First-principles data

crystal; case; method; remark; result
Hf-site Ta near the a-HfO2/a-SiO2 interface; 0.1 Å deep in the a-HfO2 layer measured from interface 2, bonded to 7 O; HSE06; "one site in one model; a metastable level; the glass itself may hold the carrier; includes a wider rearrangement of the stack; not converged with the cell's size; this method missed its lab check; includes rebonding"; "vertical level above valence band of amorphous HfO2 (charge -1 to -2) 5.97 eV; relaxation energy after the vertical transition (charge -1 to -2) 1.09 eV; vertical level above valence band of amorphous HfO2 (charge -2 to -1) 2.35 eV; relaxation energy after the vertical transition (charge -2 to -1) 2.53 eV; mass-weighted displacement ΔQ between the charge states (-1/-2) 33.3 amu^½ Å"
V_O near the a-HfO2/a-Al2O3 interface; 1.9 Å deep in the a-HfO2 layer measured from interface 1, bonded to 3 Hf; HSE06; "one site in one model; a metastable level; this method missed its lab check"; "vertical level above valence band of amorphous HfO2 (charge +1 to 0) 5.03 eV; relaxation energy after the vertical transition (charge +1 to 0) 1.09 eV; vertical level above valence band of amorphous HfO2 (charge 0 to +1) 2.76 eV; relaxation energy after the vertical transition (charge 0 to +1) 1.18 eV; mass-weighted displacement ΔQ between the charge states (+1/0) 5.0 amu^½ Å"